LAK + Boltzmann transport predicts that B32 LiAl(110) with a flat, clean surface (primitive surface unit cell) (remark: the same calculation in r2SCAN missed its lab check on pure metals) has a drift-momentum loss fraction 1 − p on electron scattering (specular = 0) of 0.614, a surface-scattering contribution to the resistivity–thickness product per surface, thick-film limit, averaged over current directions of 62.03 μΩ cm nm, a thickness-normalised excess resistivity Δρ·d for one surface of a thick film, current in the [1-10] direction of 40.45 μΩ cm nm, a thickness-normalised excess resistivity Δρ·d for one surface of a thick film, current in the [001] direction of 84.28 μΩ cm nm, a non-specularity 1 − p of electron scattering, unrelaxed geometry (0 if specular) of 0.598 and a (ρ_film − ρ0)·t/2 for a thick film with two identical, totally diffuse surfaces of 101.08 μΩ cm nm. r²SCAN+rVV10 on rev-vdW-DF2 geometries predicts that an ordered monolayer of the thiol C10H5F17S (R-SH → RS* + H*, R = 1H,1H,2H,2H-perfluorodecyl, H* on a surface anion) on clean anatase TiO2(101) surface (molecular coverage 3.45 nm⁻², 2 per periodic cell) (remark: this kind of calculation missed its lab check; such changes were mostly too negative; protons moved, so the layer isn't quite the equation's product) has a WF shift vs. uncoated substrate (flat-band vacuum-level step) of 0.29 eV. r²SCAN gives an O atom (bonded to 1 Ga and 3 Zn; 3.20 Å from the defect) at an O vacancy (charge +2; the missing O was bonded to 1 In, 1 Ga and 2 Zn; nearest metals Ga at 2.2 Å, In at 2.4 Å, Zn at 2.7 Å, Zn at 2.9 Å and Ga at 3.3 Å) in a-InGaZnO4 (cooling rate 270 K/ps) (remark: such values missed their lab check; a learned potential made the glass) an oxygen-17 quadrupolar coupling C_Q of -3.19 MHz and an EFG asymmetry parameter η of 0.20. HSE06 on r²SCAN geometries gives an O atom (bonded to 2 In and 2 Zn; 3.07 Å from the defect) at interstitial H (charge -1; as a hydroxyl; nearest metals Zn at 2.6 Å, In at 2.7 Å, In at 2.8 Å, Zn at 2.9 Å and Zn at 2.9 Å) in In-Zn-O in the amorphous phase (In:Zn at. ratio 1:3) (remark: such values missed their lab check; a learned potential made the glass; it may ionize in a larger cell; metals trap two of the electrons, and in HSE06 such forms are almost never as stable as charge +1; the sign means little, as η is near 1) an oxygen-17 quadrupolar coupling C_Q of -2.22 MHz. rev-vdW-DF2//r²SCAN+rVV10 predicts that (2,4-dimethylpentadienyl)(ethylcyclopentadienyl)ruthenium adsorbed on methylated amorphous SiO2 with 2.8 × 10¹⁴ Si-CH3/cm² and 1.4 × 10¹⁴ OH/cm² (SiOCH model) (simulation cell cross-section 1.45 nm²) (remark: not checked against measurements; one patch of a glass that a learned potential made; the slab may have a lower form) has an adsorption energy of the intact molecule, negative when bound of -0.83 eV. r²SCAN on r²SCAN+rVV10 geometries predicts that an O atom (in CO; bonded to C) of reacted COS (split into CO (on Co) and S (on Co and Si)) on pristine CoSi2(111) terminated by a complete Si–Co–Si triple layer (θ = 0.91 nm⁻²) (remark: other products may be lower) has a Q_Bader of O (ground state) of -1.13 e, a final-state Bader charge of O, including the core-hole charge of -0.71 e and an adsorbate Bader electron gain in the core-hole state (overstates charge transfer) of 0.94. ωB97M-V/SMD//B3LYP-D4 gives the second transition state for Ga–N bond cleavage in GaCl2(H2O)-NH2 (GaN cluster model) by HF in aqueous solution (3 further explicit waters, etchant at 1 mol/L, a path on which the metal first binds the new group; at this point: Ga-N breaks and H transfer) a Ga-N WBO (bond to leaving group) of 0.12, a charge of the central Ga in Knizia's intrinsic atomic orbital scheme of 1.07 e and a net atomic charge of the leaving N from IAO population analysis of -0.84 e. r²SCAN gives an In atom (bonded to 4 O at 2.01 to 2.10 Å) in In-Ga-Zn oxide (amorphous, 2:2:1 metal atomic ratio) (undefected host, quenched structure no. 2) (remark: such values missed their lab check, which had only other elements; a learned potential made the glass) a C_Q(¹¹⁵In) of 241 MHz and an EFG asymmetry parameter η of 0.67. HSE06 ΔSCF predicts that the mean line of the regular C atoms inside the 4H-SiC in a stack of Al2O3/4H-SiC(0001) (remark: one small model of the interface) has a binding-energy separation between the C 1s core level and the 4H-SiC VBM (calibrated with one measured line) of 281.50 eV. r²SCAN + T-matrix and Boltzmann transport gives P on B's site in cubic BAs [F-43m] (charge +2, no free-carrier scattering, 1e20 defects/cm³, 300 K, relaxation-time approximation) (remark: this method missed its lab check on dopants that give free carriers) a frequency at which the cumulative κL reaches 50% of its total of 4.8 THz and a phonon MFP Λ at κ_cum/κL = 50% of 330 nm. ωB97M-V//ωB97X-D3(BJ) gives gaseous VMe⁺ (cation of: methylvanadium) (remark: a structure keeps a stray imaginary mode) a ground-state multiplicity of 4. r²SCAN+rVV10 gives an F atom (in HF, which has no bond to the surface; bonded to H; donating an H bond to F) of reacted F2 (split into HF (with H from the slab, with no bond to the surface) and F (on Al)) on AlN(0001) with 0.75 ML NH2 and 0.25 ML NH3 together capping every top Al atom (θ = 1.00 nm⁻²) (remark: the slab has an unscreened polarization field; other products may be lower) a d_F-H of 0.95 Å, a H···F distance of the donated hydrogen bond of 1.54 Å and a vertical position with respect to the top non-H surface atom prior to adsorption of 2.1 Å. one-shot HSE06 on r²SCAN+rVV10 orbitals and geometries predicts that a freestanding HfO2 membrane with (112) faces and 16 cation layers, derived from the tetragonal P42/nmc polymorph (indices based on a 3.6 × 3.6 × 5.2 Å unit cell, bare surfaces, symmetry preserved) (remark: this method missed its lab check; keeps its phase only while its symmetry is held; the k-mesh can miss a band edge) has a depth of the bulk valence band maximum below the average of the two surface vacuum levels of 6.85 eV. r²SCAN + T-matrix and Boltzmann transport gives Gd on C's site in C [Fd-3m] (charge -1, no free-carrier scattering, 1e20 defects/cm³) (remark: this method missed its lab check on dopants that give free carriers) a loss of lattice thermal conductivity (LTC) at 300 K of 85 % and a defect contribution to the thermal resistivity at 300 K of 2.4 m K/kW. r²SCAN predicts that a Ga atom (bonded to 4 O; 3.39 Å from the defect) at an O vacancy holding two H (charge +2; as one H on metal and a hydroxyl; the missing O was bonded to 4 In; nearest metals In at 2.1 Å, In at 2.3 Å, In at 2.6 Å, In at 2.6 Å and In at 3.3 Å) in amorphous In-Ga-Zn oxide (In:Ga:Zn = 4:2:3) (remark: not checked against measurements; a learned potential made the glass; without the cell's charged background, about 0.2 eV higher per unit of positive charge; with the core hole its sign may differ) has an initial-state ΔBE(Ga 1s) vs. the Ga mean in the defect-free film of -0.26 eV and an initial-state gallium 1s core-electron binding energy minus that of the same atom without the defect of -0.10 eV. optB88-vdW//r²SCAN+rVV10 predicts that the reaction [C6H6N]* + MoCl5 → Cl* + [C6H6N]MoCl4 at a full inhibitor layer of aniline (bound by aniline → C6H6N* + ½ H2; 4.3 per nm²) on clean NiAl(110) surface (simulation cell cross-section 0.92 nm²) (remark: not checked against measurements; other bonds change too) has a reaction energy from the separated reactants to the adsorbed products of -1.49 eV and a reaction energy from the separated reactants to the separated products of -0.21 eV. r²SCAN+rVV10//rev-vdW-DF2 predicts that the reaction AlH(N(CH3)2)* → AlH* + N(CH3)2* on Al-terminated RuAl(100) (remark: this method puts whole depositions too far uphill) has a ΔE of reaction with adsorbates at infinite separation of 0.91 eV. scalar-relativistic LDA gives an isolated pair of neutral Mg and As atoms (lowest electronic state found, head-on collision, by centre-of-mass energy) (remark: not checked against measurements) a distance of closest approach at 1 eV of 1.869 Å, a distance of closest approach at 3 eV of 1.733 Å, a distance of closest approach at 10 eV of 1.491 Å, a distance of closest approach at 30 eV of 1.191 Å, a distance of closest approach at 100 eV of 0.898 Å and a distance of closest approach at 300 eV of 0.682 Å. r²SCAN+rVV10 gives SF6 adsorbed on bare C54-TiSi2(001) (coverage 0.64 per nm², reacted: split into SF3 (on Si) and 3 × F (on Ti), 3 S-F bonds opened) (remark: the thin slab distorts; the surface is metastable, as it has a lower form) a shortest bond from adsorbate S to surface Si of 2.52 Å and a shortest bond from adsorbate F to surface Ti of 1.79 Å. r²SCAN molecular dynamics gives one impact of a neutral 15 eV He atom on bare (100) face of W (θ = 0° from the surface normal, impact parameters b1 = 1.41 Å and b2 = 1.74 Å (both top-layer W), T_slab = 0 K, depth = 0 at the topmost host atom, negative above) (remark: one trajectory, not a mean) an instantaneous depth of the bombarding particle 17.5 fs into the trajectory of 0.55 Å, an instantaneous depth of the bombarding particle 18.6 fs into the trajectory of 0.51 Å, an instantaneous depth of the bombarding particle 25.7 fs into the trajectory of -0.56 Å, an instantaneous depth of the bombarding particle 31.4 fs into the trajectory of -1.84 Å, an instantaneous depth of the bombarding particle 34 fs into the trajectory of -2.48 Å and an instantaneous depth of the bombarding particle 39.2 fs into the trajectory of -3.75 Å. PBEsol predicts that the band of the antisymmetric Si-H stretch of SiH3 bonded to Si (one mode per cell) at the reacting site after the step Si2H6(g) → Si2H5* + H* (at neighbouring atoms of two dimers in one row (bare Ge and bare Ge)) on bare Ge(001) slab with the (2×1) reconstruction (supercell cross-section 2.6 nm²) (remark: the product may have lower forms) has a harmonic wavenumber of 2147 cm-1. PBEsol on rescaled r²SCAN geometries gives an isolated 0.62 nm thick (111) slab of cubic NiSi2 [Fm-3m] (6 atomic layers thick, terminated on each side by Si 0.78 Å above the next Ni plane before relaxation, ordered top-side Cl adsorption at 8×10¹⁴ atoms/cm², [1-21] transport at 300 K) (remark: not checked against measurements) a Sharvin conductance per width GSh/W at a Fermi-level offset of -0.2 eV of 7.02 G₀/nm, a Sharvin conductance per width GSh/W at a Fermi-level offset of -0.1 eV of 7.06 G₀/nm, a Sharvin conductance per width GSh/W at a Fermi-level offset of +0.1 eV of 3.81 G₀/nm and a Sharvin conductance per width GSh/W at a Fermi-level offset of +0.2 eV of 3.47 G₀/nm. r²SCAN gives a native O interstitial complexed with a native O interstitial (O_{i}–O_{i}) in sapphire (Al2O3) (charge 0, atom: O with 4 Al at 1.80 to 2.12 Å and 1 O at 2.19 Å, 2.5 Å from the defect) a QTAIM atomic charge of O in the ground state of -1.64 e and a change in O Bader charge relative to the perfect crystal of 0.03 e. RPBE + transition-state theory with r²SCAN vibrations gives hexagonal Ru [P63/mmc] (remark: the same calculation in r2SCAN missed its lab check on diffusion in compounds, but not in pure metals) an Ea of Ru net-transport diffusivity (not tracer) at 300 °C, ⊥ c of 4.91 eV, a common logarithm of the basal-plane net-transport diffusivity (not the tracer value) of ruthenium in cm²/s at 100 °C of -65.8, a common logarithm of the basal-plane net-transport diffusivity (not the tracer value) of ruthenium in cm²/s at 300 °C of -42.7 and a common logarithm of the basal-plane net-transport diffusivity (not the tracer value) of ruthenium in cm²/s at 400 °C of -36.2. PBEsol predicts that interstitial C in rutile SnO2 [P42/mnm] (in the lowest form on its migration path) (remark: a rival form or path lies close; not checked against measurements) has a lowest eigenvalue of the elastic dipole tensor in charge state +4, with the Fermi level at the VBM (positive for lattice expansion) of 1.8 eV, a median eigenvalue of Pij for q = +4 and EF = Ev (positive = lattice expansion) of 3.2 eV and a P1 in the +4 charge state for EF = Ev (elastic dipole principal values ordered P1 ≥ P2 ≥ P3, positive for dilatation of the crystal) of 20.2 eV. r²SCAN-D4//ωB97X-D3(BJ) gives the gas-phase dissociation AlMe(tBu) → Al(tBu) + CH3 (remark: not checked against measurements) a bond dissociation energy at 0 K of 2.03 eV. HISS predicts that O at an interstitial site in amorphous In-Ga-Zn oxide (In:Ga:Zn = 1:3:2 at. ratio) (at a site where it rests at charge 0 as a peroxide ion, with O bonded to Zn at 1.98 Å, Zn at 2.07 Å, and O bonded to Ga at 1.85 Å, Ga at 2.13 Å) (remark: a learned potential made the glass; not checked against measurements, and a related check on crystals missed; a single hole may be bound too weakly; one site in one model; includes a lasting rearrangement of the glass) has a U_eff of -0.77 eV. LAK on r²SCAN geometries gives an O vacancy holding one H (charge 0; as H on metal; the missing O was bonded to 1 In and 2 Ga; nearest metals In at 1.7 Å, Ga at 1.8 Å, In at 2.7 Å, Ga at 2.8 Å and Ga at 3.3 Å) in amorphous In-Ga-Zn oxide (In:Ga:Zn = 1:2:1) (remark: not checked against measurements; a learned potential made the glass; it may ionize in a larger cell; this form is never the stable one in HSE06) an rms EPR linewidth ΔB_rms (whole pattern, In, Ga and H hyperfine structure) of 226.7 mT, an rms EPR linewidth ΔB_rms (whole pattern, In, Ga and H hyperfine structure, top-contributing nucleus left out) of 42.0 mT and a normalized participation ratio of the spin density (~170-atom cell) of 0.056. r²SCAN+rVV10 predicts that the 180° domain wall on (010) in polar orthorhombic (Pca21) Hf0.125Zr0.875O2 (with the tetragonal pattern reversed and the polar layers in register, which is locally Pbca, one random arrangement of 168 sites) has an avg. Zr bond length, mid-domain of 2.160 Å, an avg. Hf bond length, mid-domain of 2.147 Å, an average bond length of Zr at the domain wall of 2.158 Å and an average bond length of Hf at the domain wall of 2.144 Å. CCSD(T)//ωB97X-D3(BJ) predicts that the HfH3 + Cl⁺ + 2e⁻ channel in the electron ionization of gas-phase HfH3Cl (remark: not checked against measurements) has a thermodynamic threshold energy at 0 K of 18.50 eV. CCSD(T)//ωB97X-D3(BJ) gives the removal of one fluorine atom from an isolated (COF)2 molecule to leave OCFCO (parent molecule: oxalyl fluoride) (remark: not checked against measurements) a bond dissociation energy at 0 K of 4.94 eV. PBE0-D3(BJ)/SMD//B3LYP-D4 with no outer waters gives the aqueous conversion of [Cu(CH3O3S)(H2O)5]⁺ (octahedral, doublet, ligand bound by 1 sulfuryl O) to [Cu(CH3O3S)(H2O)4]⁺ (square pyramidal, doublet, ligand bound by 1 sulfuryl O) (balanced by liquid water; ligand, in any protonation state: methanesulfonate) (remark: not checked against measurements) a Gibbs energy change under standard-state conditions at 25 °C of 0.1 kJ/mol.